First-principles data

Cu (space group Fm-3m), Ar trapped at a vacancy
functional: r2SCAN+rVV10 on rescaled r2SCAN geometries
remark: not checked against measurements; the small cell strains the interstitial, raising its energy
log₁₀ c_v for 50% Ar trapping at 100 °C (c_v in vacancies per host atom): -61.1
log₁₀ c_v for 50% Ar trapping at 400 °C (c_v in vacancies per host atom): -33.4
log₁₀ c_v for 50% Ar trapping at 800 °C (c_v in vacancies per host atom): -20.6